First-principles data

According to optB88-vdW//r²SCAN+rVV10, the reaction Mo(PhEt)2 → C16H19Mo* + H* (by C-H scission; Mo(PhEt)2 = bis(ethylbenzene)molybdenum) at a full inhibitor layer of acetic acid (bound by AcOH → C2H3O2* + ½ H2; 7.4 per nm²), less one molecule per cell, on bare tungsten(110) (simulation cell cross-section 1.48 nm²) (remark: not checked against measurements; an unconfirmed saddle) has a transition-state energy (relative to the separated reactants) of 1.51 eV, an activation barrier (from the adsorbed state) of 2.31 eV and a shift of the transition-state energy by the inhibitor (inhibited less uninhibited surface, each at its best site) of 4.40 eV.

At the r²SCAN+rVV10 level, the reaction Hf(NEtMe)4 → C12H31HfN4* + H* (by C-H scission; Hf(NEtMe)4 = tetrakis(ethylmethylamido)hafnium) at a full inhibitor layer of ethanol (bound by EtOH → C2H5O* + ½ H2; 5.7 per nm²) on bare ruthenium(0001) (simulation cell cross-section 1.57 nm²) (remark: not checked against measurements; an unconfirmed saddle; the inhibitors move aside, over an unknown barrier) shows a transition-state energy (relative to the separated reactants) of 1.08 eV, an activation barrier (from the adsorbed state) of 1.79 eV and a shift of the transition-state energy by the inhibitor (inhibited less uninhibited surface, each at its best site) of 4.54 eV.

At the r²SCAN on r²SCAN+rVV10 geometries level, the reaction Si-CH3 + HF → Si-F + CH4 of one molecule with one Si-CH3 bond in hydrogenated amorphous silicon-carbon alloy (a-SiC:H) with 42 at.% H (model composition Si40C44H60) (one site picked for a low TS, d(Si–C) = 1.85 Å, CN(attacked Si) = 4 C, CN(leaving C) = 3 H + 1 Si, angles to the bond at C = 105°, 111°, 116°) (remark: barely checked against measurements; the glass is a bond-switching model; probably about 0.2 eV too low, to judge by coupled cluster on molecules) shows a transition-state energy (relative to the free gas and the empty glass) of 1.26 eV and an activation barrier (from the molecule's lowest state beside the bond) of 1.59 eV.

According to optB88-vdW//r²SCAN+rVV10, the reaction [C2H2N3]* + MoCl5 → Cl* + [C2H2N3]MoCl4 at a full inhibitor layer of 1,2,4-triazole (bound by triazole + OH* → C2H2N3* + H2O; 3.4 per nm²) on a-SiO2 with a surface OH coverage of 4.1 per nm² (simulation cell cross-section 1.45 nm²) (remark: not checked against measurements; one patch of a glass that a learned potential made; the slab has a lower form) has a transition-state energy (relative to the separated reactants) of -0.37 eV, an activation barrier (from the adsorbed state) of 1.19 eV, a reaction energy (from the separated reactants to the adsorbed products) of -0.68 eV and a reaction energy (from the separated reactants to the separated products) of 0.39 eV.

At the r²SCAN+rVV10 level, the reaction Mo(MeCp)(CO)2(NO) → Mo(MeCp)(CO)(NO)* + CO (Mo(MeCp)(CO)2(NO) = dicarbonyl(methylcyclopentadienyl)(nitrosyl)molybdenum) at a full inhibitor layer of acetylacetone (enol) (bound by Hacac + NH2* → C5H7O2* + NH3; 3.4 per nm²) on amorphous Si3N4 with 4.3 NH2 and 4.3 NH per nm² (1.16 nm² cell) (remark: not checked against measurements; from a constrained structure, not a true saddle; its edge-sharing tetrahedra may be unusually reactive; one patch of a glass that a learned potential made; the slab has a lower form) shows a transition-state energy (relative to the separated reactants) of 4.13 eV, an activation barrier (from the adsorbed state) of 4.77 eV and a shift of the transition-state energy by the inhibitor (inhibited less uninhibited surface, each at its best site) of 3.73 eV.

According to r²SCAN+rVV10, the reaction Ru(PhEt)(Et-chd) → Ru(PhEt)* + Et-chd* (Ru(PhEt)(Et-chd) = (1-ethyl-1,4-cyclohexadiene)(ethylbenzene)ruthenium) at a full inhibitor layer of 3-hexyne (bound by hexyne → C6H9* + ½ H2; 2.8 per nm²) on bare TiN(100) surface (simulation cell cross-section 1.78 nm²) (remark: not checked against measurements; from a constrained structure, not a true saddle) has a transition-state energy (relative to the separated reactants) of 3.18 eV, an activation barrier (from the adsorbed state) of 4.03 eV and a shift of the transition-state energy by the inhibitor (inhibited less uninhibited surface, each at its best site) of 3.07 eV.

According to rev-vdW-DF2 on r²SCAN+rVV10 geometries, the reaction Si-H + H2O → Si-OH + H2 of one molecule with one Si-H bond in a-SiCN:H with 39 at.% H (modeled as Si36N22C28H54) (one typical 1.49 Å Si–H bond, bonded neighbours: 1 H and 3 C for the target Si, 1 Si for the outgoing H) (remark: barely checked against measurements; the glass is a bond-switching model; probably about 0.2 eV too low, to judge by coupled cluster on molecules) has a transition-state energy (relative to the free gas and the empty glass) of 1.40 eV and an activation barrier (from the molecule's lowest state beside the bond) of 1.65 eV.

According to optB88-vdW//r²SCAN+rVV10, the reaction O-H* + HfCp(NMe2)3 → O-Hf(C5H5)(NMe2)2* + HNMe2 (HfCp(NMe2)3 = (cyclopentadienyl)tris(dimethylamido)hafnium) at a full inhibitor layer of iodoethane (bound by EtI → C2H5* + I*; 1.7 per nm²) on a-HfO2 with a surface OH coverage of 6.7 per nm² (simulation cell cross-section 1.19 nm²) (remark: not checked against measurements; from a constrained structure, not a true saddle; one patch of a glass that a learned potential made) has a transition-state energy (relative to the separated reactants) of -0.46 eV, an activation barrier (from the adsorbed state) of 0.81 eV and a shift of the transition-state energy by the inhibitor (inhibited less uninhibited surface, each at its best site) of 1.27 eV.

According to optB88-vdW//r²SCAN+rVV10, the reaction O-[C3H9Si]* + WCl5 → O-WCl4* + [C3H9Si]Cl at a full inhibitor layer of (dimethylamino)trimethylsilane (bound by SiMe3(NMe2) + H* → SiC3H9* + C2H7N; 2.7 per nm²) on a-Al2O3 with a surface OH coverage of 7.2 per nm² (simulation cell cross-section 1.11 nm²) (remark: not checked against measurements; one patch of a glass that a learned potential made; the slab has a lower form) has a transition-state energy (relative to the separated reactants) of 0.46 eV, an activation barrier (from the adsorbed state) of 1.34 eV, a reaction energy (from the separated reactants to the adsorbed products) of -1.09 eV and a reaction energy (from the separated reactants to the separated products) of -0.60 eV.

At the rev-vdW-DF2//r²SCAN+rVV10 level, the reaction O-H* + MoOF4 → O-MoF4(OH)* on amorphous Ta2O5 with 4.7 OH per nm² (1.27 nm² cell) (remark: r2SCAN+rVV10 missed its lab check on barriers; a lower path may exist; a proton moves first, over the path's highest saddle; one patch of a glass that a learned potential made; other bonds change too; the slab has a lower form) shows a transition-state energy (relative to the separated reactants, after a proton's move) of -1.23 eV.

According to rev-vdW-DF2 on r²SCAN+rVV10 geometries, the reaction Si-Si + H2O → Si-OH + H-Si of one molecule with one Si-Si bond in hydrogenated silicon-rich silicon nitride (SRN, a-SiN:H, H atomic fraction 13%) represented by Si52N56H16 (3 typical bonds, averaged) (remark: barely checked against measurements; the glass is a bond-switching model; probably about 0.2 eV too low, to judge by coupled cluster on molecules; many such bonds gave no path; at some sites the attacked bond doesn't fully break) has a transition-state energy (relative to the free gas and the empty glass) of 1.62 eV and an activation barrier (from the molecule's lowest state beside the bond) of 1.52 eV.

At the r²SCAN+rVV10 level, the reaction Si-CH3 + H2 → Si-H + CH4 of one molecule with one Si-CH3 bond in carbon-doped oxide (SiCOH) with one CH3 for every three Si (amorphous Si30C10O55H30 model) (3 typical bonds, averaged) (remark: barely checked against measurements; the glass is a bond-switching model; probably about 0.2 eV too low, to judge by coupled cluster on molecules) shows a transition-state energy (relative to the free gas and the empty glass) of 2.92 eV and an activation barrier (from the molecule's lowest state beside the bond) of 2.97 eV.

At the r²SCAN+rVV10 level, the reaction [C5H7O2]* + MoCl5 → Cl* + [C5H7O2]MoCl4* at a full inhibitor layer of acetylacetone (enol) (bound by Hacac + OH* → C5H7O2* + H2O; 2.8 per nm²) on wurtzite CoO(0001) with 5.7 bridging OH per nm² (a model of cobalt's native oxide) (1.40 nm² cell) (remark: not checked against measurements; from a constrained structure, not a true saddle; its electronic state is in doubt) shows a transition-state energy (relative to the separated reactants) of -1.04 eV and an activation barrier (from the adsorbed state) of 2.36 eV.

According to r²SCAN+rVV10, the reaction MoO2Br2 → MoO2Br* + Br* on bare platinum(111) (simulation cell cross-section 1.07 nm²) (remark: this method missed its lab check on barriers; its electronic state is in doubt) has a transition-state energy (relative to the separated reactants) of -1.20 eV.

According to optB88-vdW//r²SCAN+rVV10, the reaction Hf(NMe2)4 → C8H23HfN4* + H* (by C-H scission; Hf(NMe2)4 = tetrakis(dimethylamido)hafnium) at a full inhibitor layer of acetic acid (bound by AcOH → C2H3O* + O* + ½ H2; 3.9 per nm²) on bare molybdenum(110) (simulation cell cross-section 1.54 nm²) (remark: not checked against measurements) has a transition-state energy (relative to the separated reactants) of -0.08 eV, an activation barrier (from the adsorbed state) of 1.00 eV and a shift of the transition-state energy by the inhibitor (inhibited less uninhibited surface, each at its best site) of 2.69 eV.

At the r²SCAN+rVV10 level, the reaction Hf(NEtMe)4 → C12H31HfN4* + H* (by C-H scission; Hf(NEtMe)4 = tetrakis(ethylmethylamido)hafnium) at a full inhibitor layer of pyridine (bound by pyridine → C5H4N* + ½ H2; 4.7 per nm²), less one molecule per cell, on bare copper(111) (simulation cell cross-section 1.48 nm²) (remark: not checked against measurements) shows a transition-state energy (relative to the separated reactants) of 0.71 eV, an activation barrier (from the adsorbed state) of 1.85 eV, a shift of the transition-state energy by the inhibitor (inhibited less uninhibited surface, each at its best site) of 2.04 eV and a reaction energy (from the separated reactants to the adsorbed products) of 0.08 eV.

According to ωB97M-V//r²SCAN+rVV10, the reaction [C2H3O2]* + HfCl4 → Cl* + [C2H3O2]HfCl3* at a full inhibitor layer of acetic acid (bound by AcOH + OH* → C2H3O2* + H2O; 4.1 per nm²), less one molecule per cell, on a-TiO2 with a surface OH coverage of 4.1 per nm² (simulation cell cross-section 1.46 nm²) (remark: not checked against measurements; one patch of a glass that a learned potential made) has a transition-state energy (relative to the separated reactants) of -0.33 eV, an activation barrier (from the adsorbed state) of 0.92 eV and a reaction energy (from the separated reactants to the adsorbed products) of -1.44 eV.

According to PBE0-D3(BJ) on r²SCAN+rVV10 geometries, the reaction Si-N + HF → Si-F + H-N of one molecule with one Si-N bond in amorphous-phase Si2N2O (single reaction site picked for a low TS: breaking bond 1.75 Å, first shell of attacked Si 4 N, first shell of leaving N 3 Si, angles to the bond at leaving atom 115° and 154°) (remark: barely checked against measurements; a learned potential made the glass; probably about 0.2 eV too low, to judge by coupled cluster on molecules; the attacked bond doesn't fully break) has a transition-state energy (relative to the free gas and the empty glass) of 0.10 eV and an activation barrier (from the molecule's lowest state beside the bond) of 0.39 eV.